DFT results

compound & symmetry & theory & result \\
\hline
GeSi$_{5}$ & R32 & r2SCAN & theoretical band gap 0.6 eV \\
hcp Hf & - & LDA & density of states within about 0.2 eV of the Fermi level 0.851 states/eV per atom \\
Co$_{7}$Rh & Fm-3m & PBEsol & formation energy 0.1 eV per atom \\
GaVO$_{2}$ & R-3m & revTPSS & density of states within about 0.2 eV of the Fermi level 0.657 states/eV per atom; mean Fermi velocity 3.012 10⁵ m/s \\